DFT results

formula	symmetry	system	functional	energy of substitution [eV]
Sc2Zr3Zn2	R3m	Mg-for-Zn substitution (MgZn) (next to 4 Sc, 3 Zn and 4 Zr), substitution level 1/8	HSE06	0.73